DFT results

Compound & Space group & Case & Functional & Remark & Result \\
\hline
alpha-quartz SiO2 & - & Zn substitutional on Si, charge -1, spin 1/2, about C2 symmetry, nucleus: Zn with 4 O at 1.84 to 1.86 Å, part of the defect, 1.84 Å from the atom with the most spin & PBEsol on HSE06 geometries & - & ⁶⁷Zn quadrupolar coupling constant CQ -20.7 MHz; net spin within the atom's Voronoi cell 0.158 electrons \\
InGaZnO4 & P2/m & vacancy of Ga, Ga and Zn ordered in rows, charge -2, spin 1/2, about Cs symmetry, nucleus: Zn with 4 O at 1.95 to 2.01 Å, 1.97 Å from the atom with the most spin, mean of 2 alike & PBEsol on HSE06 geometries & this charge is never the stable one; a lower, rearranged state exists; the state is in doubt; the sign means little, as η is near 1 & ⁶⁷Zn quadrupolar coupling constant CQ 9.99 MHz \\
wurtzite ZnO & P63mc & N on O's site next to N on O's site, charge -1, spin 1/2, about Cs symmetry, nucleus: Zn with 2 N at 1.95 to 1.96 Å and 2 O at 2.01 Å, 1.95 Å from the atom with the most spin & HSE06 & - & ⁶⁷Zn quadrupolar coupling constant CQ 4.16 MHz; quadrupolar asymmetry parameter ηQ 0.09; net spin within the atom's Voronoi cell 0.054 electrons; spin-up minus spin-down s occupation in the atom's PAW sphere -0.022 electrons; site-projected net spin of p character (PAW sphere) 0.034 electrons; d-orbital spin population in the atom's PAW sphere 0.058 electrons \\
diamond cubic Si & - & complex formed by Sb on a lattice site and Zn on a lattice site, charge 0, spin 1/2, about Cs symmetry, nucleus: Zn with 3 Si at 2.32 to 2.40 Å and 1 Sb at 2.57 Å, part of the defect, 2.39 Å from the atom with the most spin & HSE06 & probably depends on the cell's size & ⁶⁷Zn quadrupolar coupling constant CQ -27.6 MHz; quadrupolar asymmetry parameter ηQ 0.07; net spin within the atom's Voronoi cell 0.122 electrons; spin-up minus spin-down s occupation in the atom's PAW sphere -0.003 electrons; site-projected net spin of p character (PAW sphere) 0.062 electrons; d-orbital spin population in the atom's PAW sphere 0.008 electrons \\
N2 O1 Si2 & Cmc2_1 & Zn substitutional on Si, charge 0, spin 1, about C1 symmetry, nucleus: Zn with 1 O at 1.82 Å and 3 N at 1.92 to 1.99 Å, part of the defect, 1.95 Å from the atom with the most spin & r2SCAN on HSE06 geometries & - & ⁶⁷Zn quadrupolar coupling constant CQ 20.5 MHz; net spin within the atom's Voronoi cell 0.063 electrons \\